DFT results

Compound	Symmetry	Case	Functional	Remark	Surface formation energy [J/m2]	observed
α-Ga2O3	R-3c	(0001) surface, 4.5 Å film	RPBE+D3	doubtful: it includes the strain energy of another functional's geometry	1.78	-
CdInAlO4	R3m	(11-20) surface, 5.0 Å film	SevenNet-l3i5 (machine-learned potential)	-	0.93	-
MnVSi2	P21	(100) surface, 4.6 Å film	DFT-PBEsol	-	2.31	-
ordered Zr1.5Ti0.5N (010)	Amm2, orthorhombic	7.7 Å film	DFT (r2SCAN)	-	2.30	-
C14 Mg2Y (10-10)	P63/mmc, hexagonal	5.2 Å film	DFT-PBE	doubtful: it includes the strain energy of another functional's geometry	0.89	-
rock salt indium nitride (001)	-	18.6 Å film	PET-OMat-S (machine-learned potential)	-	0.66	-
chalcopyrite copper indium diselenide (110)	I-42d, tetragonal	8.3 Å film	MACE-MPA-0 (machine-learned potential)	-	0.35	-
Fe3CoPdNi (010)	Amm2, orthorhombic	5.5 Å film	SevenNet-l3i5 (machine-learned potential)	-	2.48	-
ordered CoGe0.5Si0.5 (100)	P21, monoclinic	13.6 Å film	PET-OMat-S (machine-learned potential)	-	1.40	-
NiCu5	C2/m	(010) surface, 15.1 Å film	EAM (force field)	-	2.29	-
MgCdZnO3 (11-20)	P3m1, trigonal	6.7 Å film	DFT-PBE	-	0.80	-
wurtzite indium phosphide (11-20)	-	8.4 Å film	r2SCAN+D3(BJ)-ATM	-	0.74	InP (F-43m): surface energy 0.86 J/m² (single crystal, (110) face, indentation bend fracture)